DFT results

Formula & Symmetry & System & Functional & Remark & Result \\
\hline
*CH₃CH₂CH₂ → *CH₃CHCH₂ + *H over Mo(111) & - & - & RPBE//rev-vdW-DF2 & - & activation barrier relative to the adsorbed reactant 0.43 eV \\
graphite(0001) surface & - & one impact of a neutral 30 eV Ar atom, incidence: normal, aim offset: 0.1 Å from center of widest top-layer gap, impact parameters: 1.32 Å (C, top) and 1.36 Å (C, top), slab: 0 K, depth origin: highest host atom (negative = above) & r2SCAN molecular dynamics & one trajectory, not a mean & depth coordinate of the projectile at time 64.2 fs -1.66 Å; depth coordinate of the projectile at time 82.4 fs -2.34 Å; depth coordinate of the projectile at time 98 fs -2.95 Å \\
adsorbed layer of (CH₃)₃CN on Al-terminated Al₃Ta(110) & - & A = 1.86 nm² & rev-vdW-DF2 & - & surface work function at 2.7 adsorbates/nm² 3.12 eV; surface work function at 3.2 adsorbates/nm² 3.19 eV; surface work function at 4.3 adsorbates/nm² 3.02 eV \\
formation of the Ir(NH₂)⁺/NH₂⁻ ion pair in electron collisions with free Ir(NH₂)₂ molecules & - & - & PBE0-D3(BJ)//ωB97X-D3(BJ) & not checked against measurements & thermochemical threshold E_th(0 K) 11.07 eV \\
reaction Ru(dmpd)* → Ru* + dmpd* on Ru(0001) & - & dmpd: 2,4-dimethylpentadienyl & harmonic transition-state theory on r2SCAN+rVV10//rev-vdW-DF2 & the same calculation in rev-vdW-DF2 missed its lab check on barriers; the barrier may be too low, as DFT didn't follow the whole path & log₁₀ of the forward rate constant k_f (s⁻¹) at 200 °C 4.3; log₁₀ of the forward rate constant k_f (s⁻¹) at 300 °C 5.6; log₁₀ of the forward rate constant k_f (s⁻¹) at 400 °C 6.5; 300 °C reverse rate constant per site at unit coverages, log10(k/s⁻¹) 2.1 \\
tetragonal (P42/nmc) HfO2 with P on 12.5% of the cation sites and compensating vacancies on 3.12% of the cation sites & - & stress-free, one quasi-random Hf27P4O64 cell & LDA & not checked against measurements; the tetragonal cell is distorted, and is tetragonal only on average & direction-averaged optical permittivity 4.79 \\
SiMe2(NMe2)2 adsorbed on a free monolayer of MoS2, with one top S in 16 missing & - & coverage 0.72 per nm², intact & rev-vdW-DF2//r2SCAN+rVV10 & not checked against measurements & ΔE_ads (negative means binding) -0.59 eV \\
ZnGaInO₄ & P2/m, no. 10 & Ta replacing Ga (TaGa), Ga and Zn ordered in rows, charge +2, atom: Zn with 4 O at 1.92 to 2.07 Å, 3.3 Å from the defect & HSE06 ΔSCF on r2SCAN geometries & such values missed their lab check, which had only other elements & Zn 2p core-level binding energy shift from the defect-free crystal 0.95 eV \\
splitting of adsorbed CHOH into adsorbed HCO and one hydrogen adatom on the silicon-terminated (101̄1) plane of hexagonal MoSi₂ & - & - & r2SCAN+rVV10//rev-vdW-DF2 & the same calculation in rev-vdW-DF2 missed its lab check & activation barrier relative to the adsorbed reactant 0.72 eV \\
free-standing HfO₂ slab (parent phase: tetragonal P42/nmc, orientation: (110), cation layers: 8) & - & orientation given for a 3.6 × 3.6 × 5.2 Å bulk cell, uncapped film at its equilibrium in-plane lattice constants, areas referred to the as-cut film & r2SCAN+rVV10 & not checked against measurements; the k-mesh can miss a band edge & E_vac − E_CBM(bulk) averaged over both faces 3.20 eV \\
HCl adsorbed on bare α-Al2O3(0001) & - & coverage 0.73 per nm², reacted: split into Cl (on Al) and H (on O), 1 Cl-H bond opened & rev-vdW-DF2//r2SCAN+rVV10 & not checked against measurements & reactive adsorption energy from the gas (negative if exothermic) -2.08 eV \\
neutral Ti atom interacting with a neutral Hg atom in vacuum & - & lowest-lying state found, measured from the free-atom dissociation limit & scalar-relativistic ωB97M-V & not checked against measurements & interaction energy at a separation of 0.7 Å 740.4 eV; interaction energy at a separation of 0.8 Å 437.4 eV; interaction energy at a separation of 0.9 Å 269.3 eV; interaction energy at a separation of 1 Å 171.3 eV; interaction energy at a separation of 1.1 Å 111.4 eV; interaction energy at a separation of 1.2 Å 73.75 eV \\